Simulation summary

Cd3Zn3S2Se4 (space group P3m1) by Stillinger-Weber (force field) => lowest optical-branch frequency at the BZ center (negative for an imaginary mode) 36.54 cm^-1